r²SCAN+rVV10 gives C5H7FO4 [P21/c] a F 2p orbital occupancy per atom of 5.3 and a band center ε_2p − E_VBM of occupied F states of -4.35 eV.